## PbI2 monolayer contacted by graphite
r²SCAN+rVV10 with HSE06 band edges results
remark: this method failed a lab check: a barrier's change between two contacts, against spectra
ΦBp: 2.37 eV

## trigonal CaMg2As2 (0001) grown on M-GdNbO4 (010)
r²SCAN+rVV10 results
work of separation W_sep: 0.745 J/m²
shortest distance across the interface: 2.05 angstrom
dipole potential step across the interface: 0.223 eV

## Ge (110)–Mo3Ge interface
r²SCAN results
γ_int: 1.35 J/m²

## zinc-blende BN (100) grown on tetragonal Cu2CdSnS4 (001)
r²SCAN+rVV10 results
work of separation W_sep: 1.27 J/m²
shortest distance across the interface: 1.82 angstrom
dipole potential step across the interface: -0.606 eV

## tetragonal Ag2BaGeS4 (001) grown on orthorhombic P (010)
r²SCAN+rVV10 results
work of separation W_sep: 0.309 J/m²
shortest distance across the interface: 2.78 angstrom
dipole potential step across the interface: 0.256 eV

## orthorhombic YGe3 (021) grown on 3C-Ag (111), fit 3
r²SCAN+rVV10 results
work of separation W_sep: 1.68 J/m²
shortest distance across the interface: 2.54 angstrom
ΔΦ (YGe3 relative to Ag): 0.0545 eV

## hexagonal Ru7B3 (10-10) grown on tetragonal Ba4As2O (001)
r²SCAN+rVV10 results
remark: this method failed a lab check: work of separation
work of separation W_sep: 1.99 J/m²

## 3C-Ag (100) grown on monoclinic La2SiO5 (010), fit 3
r²SCAN+rVV10 results
shortest distance across the interface: 2.21 angstrom
dipole potential step across the interface: 0.811 eV

## cubic Mg3NF3 (100) covered by B1 MgO (100)
r²SCAN+rVV10 with HSE06 band edges results
valence-band offset (MgO minus Mg3NF3): -1.11 eV
conduction-band offset (MgO minus Mg3NF3): 0.0987 eV

## face-centered cubic Au (111) grown on cubic LaAlO3 (110)
r²SCAN+rVV10 results
shortest distance across the interface: 2.27 angstrom
dipole potential step across the interface: 0.920 eV

## face-centered cubic Pt (110) grown on tetragonal AlInP2 (100) [zincblende (110)]
r²SCAN+rVV10 results
remark: this method failed a lab check: work of separation
work of separation W_sep: 3.81 J/m²

## amorphous ZrO2/Y3Hf interface
r²SCAN results
remark: a learned potential made the glass
work function Φ of the detached electrode: 3.08 eV